crystal; system; theory; remark; result
otherwise H-covered Si(001)-2×1; "band of the rock of GeH3 bonded to Si (mixed with the motion of the slab's own bonds; 4 modes per cell) at the reacting site after the step Ge2H6(g) → GeH3* + GeH3* (at the two atoms of one dimer (bare Si and bare Si)), 2.4 nm² cell"; DFT-PBEsol; "not checked against measurements; the product may have lower forms; rough, from few k-points"; infrared intensity (per cell, summed over both in-plane directions) 24 km/mol
hydroxylated (101) face of α-cristobalite SiO2 with 4.9 OH nm⁻² present as single silanols; band of the torsion of OH bonded to Hf (one mode per cell) at the reacting site before the step Hf-O-H* + HfCl4 → Hf-O-HfCl3* + HCl (earlier: HfCl4 binds at O-H and loses Cl as HCl, then H2O replaces the grafted group's Cl with OH, releasing HCl (three times)), A_cell = 1.6 nm²; r2SCAN+rVV10; "not checked against measurements; less sure, as it couples to atoms that were held"; infrared intensity (per cell, field normal to the surface) 23 km/mol
β-Si3N4(0001) with NH2 and NH coverages of 6.0 and 6.0 nm⁻²; "band of the bend of CH bonded to two C and Hf (the 5th highest in wavenumber of 5 such; 3 modes per cell) at the reacting site after the step N-H* + HfCp(NMe2)3 → N-Hf(C5H5)(NMe2)2* + HNMe2, A_cell = 1.5 nm²"; rev-vdW-DF2; "not checked against measurements; the product may have lower forms"; infrared intensity (per cell, field normal to the surface) 23 km/mol
AlN(10-10) with 1 ML NH2 atop surface Al and 1 ML H atop surface N (one per site); "band of the bend of NH bonded to Al and Hf (mixed with the rock of NH2 bonded to Al; the lower in wavenumber of 2 such; one mode per cell) at the reacting site after the step N-H* + Hf(NEtMe)4 → N-Hf(NEtMe)3* + HNEtMe, A_cell = 0.9 nm²"; r2SCAN+rVV10; "not checked against measurements; noisy force constants; the product may have lower forms"; infrared intensity (per cell, field normal to the surface) 5.0 km/mol
otherwise H-passivated (110) surface of Ge; "band of the Si-H stretch of SiH bonded to Ge (mixed with the Ge-H stretch of GeH bonded to three Ge; one mode per cell) at the reacting site after the step SiH3* → SiH* + H2(g) (at two bonded surface atoms (Ge-SiH3 and Ge-H)), A_cell = 1.4 nm²"; rev-vdW-DF2; "not checked against measurements; the product may have lower forms"; infrared intensity (per cell, field normal to the surface) 0.4 km/mol
hydroxylated (-111)-oriented monoclinic HfO2 surface with 2.3 × 10¹⁴ terminal and 2.3 × 10¹⁴ bridging OH per cm²; band of the O-H stretch of hydrogen-bonded OH bonded to two Hf (one mode per cell) at the reacting site before the step O-H* + SiMe2(NMe2)2 → O-SiMe2(NMe2)* + HNMe2, A_cell = 1.3 nm²; r2SCAN+rVV10; not checked against measurements; infrared intensity (per cell, field normal to the surface) 38 km/mol
hydroxylated α-Al2O3(0001) surface with 15.3 bridging OH groups per nm²; "band of the Hf-O stretch of O bonded to C and Hf (mixed with the motion of the slab's own bonds; one mode per cell) at the reacting site after the step O-H* + Hf(OMe)4 → O-Hf(OMe)3* + MeOH, A_cell = 1.4 nm²"; rev-vdW-DF2; "not checked against measurements; the product may have lower forms; less sure, as it couples to atoms that were held"; infrared intensity (per cell, field normal to the surface) 11 km/mol
bare (111)-oriented Cu; "band of the bend of CH bonded to two C (mixed with the bend of CH bonded to two C and Cu; the 6th highest in wavenumber of 8 such; one mode per cell) at the reacting site after the step aniline → NHPh* + H* (aniline dissociates at a bond to H), A_cell = 0.9 nm²"; DFT-PBEsol; "not checked against measurements; the product may have lower forms"; infrared intensity (per cell, field normal to the surface) 0.9 km/mol